crystal & space group & theory & result \\
\hline
ZrGeO₄ & I4₁/a & a photodiode's simulation (drift-diffusion, with HSE06's gap and carriers and r²SCAN+rVV10's spectrum) & product of 3 dB bandwidth and QE 0.00 GHz; QE at 980 nm 0.00 % \\
MgCa₂BaSi₂O₈ & P3̄ & a photodiode's simulation (drift-diffusion, with HSE06's gap and AMSET on r²SCAN's bands) & product of 3 dB bandwidth and QE 0.00 GHz; QE at 193 nm 0.00 % \\
CdMg₂O₃ & P3̄m1 & a photodiode's simulation (drift-diffusion, with HSE06's gap and AMSET on r²SCAN's bands) & product of 3 dB bandwidth and QE 0.00 GHz; QE at 470 nm 0.00 % \\
PtN2 & Pa-3 & a photodiode's simulation (drift-diffusion, with HSE06's gap and AMSET on r²SCAN's bands) & product of 3 dB bandwidth and QE 0.00 GHz; QE at 530 nm 0.00 % \\
SnB4O7 & Pmn21 & a photodiode's simulation (drift-diffusion, with HSE06's gap and AMSET on r²SCAN's bands) & product of 3 dB bandwidth and QE 0.00 GHz; QE at 580 nm 0.00 % \\
cubic ZrBaO₃ & Pm3̄m & a photodiode's simulation (drift-diffusion, with HSE06's gap and AMSET on r²SCAN's bands) & product of 3 dB bandwidth and QE 0.00 GHz; QE at 266 nm 0.00 % \\
HgMg₂Te₃ & Cc & a photodiode's simulation (drift-diffusion, with HSE06's gap and carriers and r²SCAN's spectrum) & product of 3 dB bandwidth and QE 0.00 GHz; QE at 940 nm 0.00 % \\
Sr₃Ra₃Sb₂N₂ & P6₃/mmc & a photodiode's simulation (drift-diffusion, with HSE06's gap and carriers and r²SCAN+rVV10's spectrum) & product of 3 dB bandwidth and QE 0.00 GHz; QE at 980 nm 0.00 % \\